- amorphous SiO₂ surface with 4.1 OH nm⁻², etch step (*O)3Si(OH) + COF2(g) → (*O)3SiF + COF(OH)(g) (COF2 replacing OH), Si site with initial Si–O bond lengths of 1.59, 1.61, 1.64 and 1.65 Å, cell area 1.45 nm²: r2SCAN+rVV10 (remark: one patch of a glass that a learned potential made; one site of one small amorphous model; the surface is metastable, as it has a lower form) ZPE(TS) − ZPE(adsorbed state) -0.07 eV, zero-point energy correction to the transition-state energy, relative to the separated reactants -0.03 eV, ZPE correction to the adsorption energy before reaction 0.03 eV, zero-point vibrational energy correction to the overall reaction energy, separated reactants to separated products 0.02 eV
- H-covered Si(001)-2×1 with unrebonded SB steps, reaction SiHCl3(g) + H* → SiHCl2* + HCl(g) (exchange with a surface group; the two bonds swap partners) at a surface Si atom at a step's edge, 4.73 nm² cell: r2SCAN+rVV10 change in activation energy on including ZPE, with the adsorbed state as the initial state -0.09 eV, zero-point energy correction to the transition-state energy relative to the separated reactants -0.07 eV, ZPE correction to the adsorption energy of the unreacted adsorbed state 0.01 eV, zero-point vibrational energy (ZPVE) correction to the reaction energy between separated reactants and separated products -0.04 eV
- otherwise H-terminated Si(001)-(2×1), reaction SbH3(g) → SbH2* + H* (dissociative adsorption) at the two atoms of one dimer (bare Ge and bare Ge), surface cell area 2.36 nm²: r2SCAN+rVV10 change in activation energy on including ZPE, with the adsorbed state as the initial state -0.04 eV, zero-point energy correction to the transition-state energy relative to the separated reactants 0.01 eV, ZPE correction to the adsorption energy of the unreacted adsorbed state 0.05 eV, difference in zero-point energy between the product and the separated reactants (product minus reactants) 0.07 eV
- (2×1) Ge(100) with Cl on every dimer atom, one each, etch step H(g) → H (on its neighbour Ge), with the surface's Ge-Ge parted (the first reaction of H• near the Ge-Ge back bond of (*Ge)2(*GeCl)GeCl), surface unit cell of 1.28 nm²: r2SCAN+rVV10 (remark: the saddle may be that of another motion) ZPE(TS) − ZPE(adsorbed state) 0.00 eV, zero-point energy correction to the transition-state energy, relative to the separated reactants 0.03 eV
- otherwise bare GaAs(110), reaction CH3* + H* → CH4(g) (recombinative desorption) at two bonded surface atoms (Ga-CH3 and As-H), surface cell area 1.35 nm²: r2SCAN+rVV10 zero-point correction to the activation barrier -0.07 eV, difference in zero-point energy between the separated products and the reactant state (products minus reactant) 0.03 eV